Relaxed structures from a DFT study of the reaction OH* + H* → O* + H2(g) (elimination from an adsorbed fragment; the group's H leaves with the other site's H) at two neighbouring top atoms (In-OH and In-H) on otherwise H-covered InN(0001)

They can include metastable forms and reference structures, such as a clean host or a free molecule. Learned potentials proposed many of the starting structures, and made any amorphous part.

A slab (B3F9H16In48N48O), relaxed in r2SCAN+rVV10 with the first 45 atoms held:
125
Lattice="12.2549 0 0 -6.1275 10.6131 0 0 0 27.5" pbc="T T F"
F 3.507 1.156 6
F 9.5 2.459 6
F -0.753 3.46 6
F -2.62 4.693 6
F 3.373 5.997 6
F 5.375 6.998 6
F 3.507 8.231 6
F -2.754 9.535 6
F -0.753 10.536 6
B 4.085 0 6.457
B -2.042 3.538 6.457
B 4.085 7.075 6.457
H 10.213 0 6.987
H 1.021 1.769 6.987
H 7.149 1.769 6.987
H 4.085 3.538 6.987
H 1.021 5.307 6.987
H 7.149 5.307 6.987
H -2.043 7.075 6.987
H -5.106 8.844 6.987
H 1.021 8.844 6.987
N 4.085 0 7.997
N 10.213 0 7.997
N 1.021 1.769 7.997
N 7.149 1.769 7.997
N -2.042 3.538 7.997
N 4.085 3.538 7.997
N 1.021 5.307 7.997
N 7.149 5.307 7.997
N -2.043 7.075 7.997
N 4.085 7.075 7.997
N -5.106 8.844 7.997
N 1.021 8.844 7.997
In 2.042 0 8.685
In 8.17 0 8.685
In -1.021 1.769 8.685
In 5.106 1.769 8.685
In 2.042 3.538 8.685
In 8.17 3.538 8.685
In -1.021 5.307 8.685
In 5.106 5.307 8.685
In -4.085 7.075 8.685
In 2.042 7.075 8.685
In -1.021 8.844 8.685
In 5.106 8.844 8.685
N 5.119 1.775 10.84
N 11.227 1.766 10.847
N 2.04 3.542 10.829
N 8.175 3.546 10.85
N -1.036 5.317 10.85
N 5.112 5.311 10.847
N 2.041 7.093 10.85
N 8.175 7.064 10.829
N -1.013 8.83 10.835
N 5.095 8.844 10.85
N -4.097 10.604 10.84
N 2.05 10.603 10.829
In 1.016 1.765 11.532
In 7.169 1.766 11.533
In 4.091 3.541 11.532
In 1.01 5.325 11.519
In 7.141 8.825 11.533
In -2.037 10.603 11.512
In 10.213 0 11.566
In -2.037 3.538 11.573
In 7.148 5.306 11.566
In -2.046 7.089 11.576
In 4.082 7.071 11.574
In 1.011 8.854 11.576
N 10.222 0.004 13.723
N 1.031 1.765 13.678
N 7.195 1.754 13.669
N 4.084 3.528 13.678
N 1.001 5.342 13.657
N 7.141 5.3 13.723
N -2.056 7.115 13.73
N 7.139 8.797 13.67
N 0.994 8.875 13.729
N -2.037 10.603 13.662
N -2.021 3.534 13.771
N 4.078 7.055 13.771
In 5.144 1.751 14.322
In 2.022 3.573 14.328
In -4.089 10.571 14.323
In -0.976 1.736 14.436
In 8.148 3.526 14.411
In 5.112 5.251 14.436
In -1.013 5.363 14.403
In 1.989 7.096 14.403
In 5.127 8.858 14.411
In 8.182 0.002 14.472
In 8.162 7.066 14.472
In -1.04 8.876 14.499
N 5.235 1.769 16.437
N 1.978 3.648 16.441
N -4.15 10.501 16.438
N 8.223 0.007 16.597
N 8.183 3.537 16.58
N -1.022 5.394 16.574
N 8.138 7.033 16.597
N 1.967 7.119 16.573
N 5.1 8.832 16.58
N -0.909 1.749 16.666
N 5.067 5.199 16.665
N -1.073 8.934 16.673
In -1.994 3.557 16.918
In 4.043 7.043 16.918
In 3.992 0.161 17.191
In 1.233 1.762 17.184
In 3.985 3.35 17.184
In 7.185 1.752 17.379
In 1.005 5.335 17.381
In 7.159 5.285 17.437
In -2.092 7.13 17.429
In 7.144 8.804 17.379
In 0.999 8.915 17.429
In 4.098 10.593 17.436
O 3.068 1.762 18.342
H 7.069 1.809 19.109
H 1.078 5.209 19.112
H -5.1 8.935 19.109
H 10.317 0.007 19.167
H 7.09 5.222 19.168
H -2.062 7.043 19.16
H 1.06 8.845 19.16
